Calculated properties

According to r2SCAN meta-GGA, delafossite CuAlO2 [R-3m] (+3% uniaxial strain along [1-100]) has a theoretical band gap of 2.22 eV.

According to vdW-DF, the niobium iridium germanide Nb3Ir4Ge4 [Immm, no. 71] has a density of states within about 0.4 eV of the Fermi level of 0.569 states/eV per atom.

Measurements on Ga0.6In0.4P (alloy, F-43m) find a band gap of 1.85 eV (approximate, 30-35 nm film made by In ion implantation into GaP(111) and annealing). At the mTASK level, the indium gallium phosphide In2Ga3P5 [Cm, no. 8] (+1.2% uniaxial strain along [010]) shows a theoretical smallest direct gap of 2.473 eV.

According to PBEsol+DMFT, L12 Fe3Pt has a largest lasting moment of a d shell in the paramagnet of 2.270 μB and a largest instantaneous moment of a d shell of 2.641 μB.